compound, case, functional, remark, N_s↑ − N_s↓ in the atom's PAW sphere [electrons], on-site p spin magnetisation within the PAW radius [electrons]
non-crystalline InGaZnO4, "O atom (neighbours Ga at 1.88 Å (which has 4 O), Zn at 1.98 Å (4 O), Zn at 2.05 Å (3 O), In at 2.42 Å (5 O); 2.87 Å from the defect) at an O vacancy (charge +1; the missing O was bonded to 1 In and 3 Zn; nearest metals Zn at 1.9 Å, Zn at 2.1 Å, In at 2.1 Å, Zn at 2.5 Å and Ga at 3.3 Å)", LAK on r²SCAN geometries, a learned potential made the glass; it may ionize in a larger cell; this form is never the stable one in HSE06, 0.014, 0.045